r²SCAN predicts that largely disordered PtTl on amorphous Al2O3 (remark: a learned potential made the glass) has a work function of the parted electrode of 3.926 eV and a unrelaxed work of separation of 0.521 J/m².

r2SCAN+rVV10 with HSE06 band edges predicts that a film of Ir(001) on corundum-type Al₂O₃(112̄0) has an electron barrier of 3.77 eV.